Cd6Cu [R-3] was studied in HSE06, where its density of states N(E) averaged over approximately EF ± 0.2 eV equals 0.288 states/eV per atom.

Within MACE-MPA-0+D3(BJ) (machine-learned potential), MgTe2Zr [P6_3/mmc] (remark: without LO-TO splitting) is found to have a highest-frequency Γ mode without LO–TO splitting of 236 cm-1.

Within mBJ, geikielite (MgO3Ti) (-3% [0001] uniaxial strain) is found to have a calculated Eg^dir of 4.682 eV. In the lab, unstrained MgO3Ti (geikielite, R-3) shows a band gap of 3.7 eV.

Within r2SCAN+rVV10, Sn3S3Se2Te [P3m1] (+1.6% biaxial strain in the (0001) plane) (remark: doubtful: the average over energy may be far from the value at the Fermi level itself, and can even change the other way) is found to have a density of states N(E) averaged over approximately EF ± 0.2 eV of 0.125 states/eV per atom.

CTe2 [Cmce] (at 4 GPa) was studied in r2SCAN+D3(BJ), where its cell length a equals 5.977 Å, its b equals 5.798 Å, its lattice parameter c equals 8.759 Å, its density equals 5.847 g/cm^3, its average nearest-neighbour interatomic distance equals 1.917 Å and its average first-shell bond length around the Te site equals 1.917 Å.

MnN2Se2 [P-3m1] was studied in HSE06, where its density of states N(E) averaged over approximately EF ± 0.2 eV equals 0.124 states/eV per atom, its spin polarization ratio near the Fermi energy equals 86.67 % and its highest spin moment of any atom equals 3.592 Bohr magnetons.

Within PBEsol, AlFe2Ti [P4/mmm] ((100) in-plane biaxial strain of -2.25%, no out-of-plane cell relaxation) is found to have an average nearest-neighbour interatomic distance of 2.456 Å, a shortest Fe nearest-neighbour distance of 2.454 Å and a longest Fe–neighbour distance in the first coordination sphere of 2.464 Å.

Within LDA, Ga4TeSe3 [P63mc] (+1.5% uniaxial strain along [1-100], other dimensions held) (remark: doubtful: the gap is so narrow that the bands may be inverted) is found to have an orientationally averaged effective hole mass (harmonic average) of 0.095 m0.